Calculated properties

monoclinic TaLa₂NaO₆ (#14) (under biaxial strain of -0.8% in the (010) plane) was studied in SG4, where its calculated lowest direct band-gap energy E_dir equals 4.100 eV.

Within HISS, cubic Cu₂Ge (#225) is found to have a calculated band gap of 0.0 eV.

orthorhombic In₂Rh (#36) (uniaxial strain ∥ [001]: -1.5%) was studied in GGA-PBEsol, where its mean atomic volume equals 22 A^3/atom.

InBN2 (P-4m2) was studied in DD-RSH-CAM, where its calculated band gap equals 2.0 eV.